Computed values

amorphous HfO2 with 6.7 OH per nm², reaction O-H* + Hf(MeCp)2Me2 → O-Hf(MeCp)Me2* + MeCpH (Hf(MeCp)2Me2 = dimethylbis(methylcyclopentadienyl)hafnium) at a full inhibitor layer of bis(dimethylamino)dimethylsilane (bound by SiMe2(NMe2)2 + H* → SiC4H12N* + C2H7N; 1.7 per nm²), less one molecule per cell,, 1.19 nm² cell; r2SCAN+rVV10 (remark: an unconfirmed saddle; one patch of a glass that a learned potential made); QTAIM charge of the reacting O atom at the transition state -1.28 e; QTAIM charge of the reacting H atom at the transition state 0.43 e; QTAIM charge of the reacting Hf atom at the transition state 2.32 e; QTAIM charge of the reacting C atom at the transition state -0.21 e
amorphous SiO2 with 4.1 OH per nm², reaction O-H* + HfCl4 → O-HfCl3* + HCl at a full inhibitor layer of CF3COOH (bound by CF3COOH + OH* → C2O2F3* + H2O; 3.4 per nm²), 1.45 nm² cell; r2SCAN+rVV10 (remark: one patch of a glass that a learned potential made; the slab has a lower form); QTAIM charge of the reacting O atom at the transition state -1.53 e; QTAIM charge of the reacting H atom at the transition state 0.41 e; QTAIM charge of the reacting Hf atom at the transition state 2.53 e; QTAIM charge of the reacting Cl atom at the transition state -0.39 e